Simulation summary

Compound & Case & Functional & Shortest bond from adsorbate C to surface Rh [Å] & Shortest bond from adsorbate H to surface Rh [Å] & Longest C-H bond length within the adsorbate [Å] \\
\hline
CH2 adsorbed on Rh(111) precovered with 1.9 acac per nm² & 1.57 nm² cell, acac: acetylacetonate & rev-vdW-DF2 & 2.01 & 1.89 & 1.17 \\